First-principles data

r²SCAN run on MoCu3Se4 in P-43m, #215, substitutional sulfur on the selenium site (SSe), sublattice concentration 1/16 finished: unit cell dimension a = 5.595 Å, average bond length at the dopant site (4 nearest neighbors) = 2.298 Å, volume change per atom = -0.576 %
HSE06 run on MgGa2GeO6 in C2/c, (110) surface, 12.9 Å film finished: calculated lowest direct band-gap energy E_dir = 4.122 eV
PBEsol run on TaW4Mo3 in Pmmm, #47, neutral molybdenum antisite on the tantalum site (MoTa), relative to the pure elements, supercell of 32 atoms finished: ΔEf = 0.28 eV
LDA run on Cu5SnAs in P4/mmm, #123 finished: D(E) averaged from about 0.4 eV below to about 0.4 eV above EF = 0.271 states/eV per atom
HSE06 run on Ge6SiC in R3m, #160, neutral silicon vacancy defect (VSi), relative to the pure elements, supercell of 32 atoms (remark: doubtful: it includes the strain energy of another functional's geometry) finished: ΔEf = 3.39 eV
PET-OMAD-S (machine-learned potential) run on MgCd6HgTe8 in P1, neutral Cd vacancy (site 2 of 6), 32-atom cell, from the pure elements finished: ΔEf = 2.29 eV
PBEsol run on La4Rh3 in I-43d, neutral La interstitial, 28-atom cell, Rh-rich finished: ΔEf = 3.05 eV
PET-OMat-S (machine-learned potential) run on GdCuGe in P6_3/mmc, #194 (remark: without LO-TO splitting) finished: highest-frequency Γ mode without LO–TO splitting = 227 cm⁻¹
HSEsol run on CaAl2O4 in P21/m, (010) surface, 9.4 Å film finished: calculated band gap = 5.41 eV
PBEsol run on Ba4SbBiO in I4mm, #107 finished: Debye temperature from elastic constants = 180.5 K
r2SCAN+SOC run on Ti2MoPd in Fm-3m, neutral Pd vacancy, 32-atom cell, from the pure elements finished: ΔEf = 3.58 eV
r²SCAN run on Ca2HfPt7P3 in I-4m2, #119, neutral hafnium antisite on the calcium site (HfCa), supercell of 26 atoms finished: mean outward relaxation of the nearest neighbours around the defect = -0.020 Å, largest displacement of a host atom = 0.066 Å